Simulation summary

interfacial H in the Ru(0001)/N-TiN(111) coincidence interface (N-terminated TiN) (areal solute density 1/1.01 nm⁻², commensurate 16:13 surface cells, θ = 13.9°, ε(TiN) = 0.3%, 0.3%) was studied in DFT-r2SCAN (remark: not checked against measurements; an idealized interface, with no sites tried inside the TiN), where its segregation energy from an interstitial site in bulk Ru (negative if bound) (most stable site) equals 0.03 eV.